First-principles data

With PBEsol, we obtain for CoP3 (cobalt triphosphide) (Im-3, cubic) an elastic constant C33 of 345 GPa, an elastic constant C44 of 117 GPa and an elastic constant C66 of 117 GPa.

Calculations on Si2ON2 (disilicon dinitride oxide) (Cmc21, orthorhombic) with r2SCANh yield an elastic constant C33 of 344 GPa, an elastic constant C44 of 147 GPa and an elastic constant C66 of 81.0 GPa.

Calculations on chrysoberyl (beryllium aluminum oxide) with PBE+D3 yield an elastic constant C33 of 500 GPa, an elastic constant C44 of 140 GPa and an elastic constant C66 of 140 GPa.

Calculations on CsCl-type CsBr (Pm-3m) with r2SCAN+rVV10 yield an elastic constant C33 of 33.5 GPa, an elastic constant C44 of 10.9 GPa and an elastic constant C66 of 10.9 GPa. In the lab, it shows a C44 of 7.49 GPa (cubic, single crystal, 298 K).

With PBEsol, we obtain for BaMnF4 (Cmc21) an elastic constant C33 of 67.4 GPa, an elastic constant C44 of 19.1 GPa and an elastic constant C66 of 21.6 GPa.

With BLYP, we obtain for BiCuOSe (P4/nmm) an elastic constant C33 of 81.2 GPa, an elastic constant C44 of 2.3 GPa and an elastic constant C66 of 28.8 GPa.

Calculations on hcp rhenium (P63/mmc, hexagonal) with revPBE yield an elastic constant C33 of 655 GPa, an elastic constant C44 of 151 GPa and an elastic constant C66 of 169 GPa. Experiment gives Re (P63/mmc) a C33 of 683.5 GPa (hexagonal, single crystal, 298 K), a C44 of 168.5 GPa (hcp, single crystal, lowest temperature with data) and a C66 of 171.4 GPa (hexagonal, single crystal, 298 K).

With vdW-DF2, we obtain for TbB4 (P4/mbm) an elastic constant C33 of 399 GPa, an elastic constant C44 of 104 GPa and an elastic constant C66 of 129 GPa.

Calculations on rhombohedral antimony tritelluride with vdW-DF3-opt2 yield an elastic constant C33 of 44.3 GPa, an elastic constant C44 of 30.8 GPa and an elastic constant C66 of 28.9 GPa.

Calculations on monoclinic ZrO2 (P21/c) with vdW-DF2 yield an elastic constant C33 of 254 GPa, an elastic constant C44 of 66.7 GPa and an elastic constant C66 of 105 GPa.

With HSEsol, we obtain for La2Zr2O7 (lanthanum zirconium oxide) (Fd-3m, cubic) an elastic constant C33 of 299 GPa, an elastic constant C44 of 100 GPa and an elastic constant C66 of 100 GPa.

Calculations on Na3Li(SO4)2·6H2O (R3c, rhombohedral) with B3LYP yield an elastic constant C33 of 53.1 GPa, an elastic constant C44 of 13.4 GPa and an elastic constant C66 of 15.4 GPa.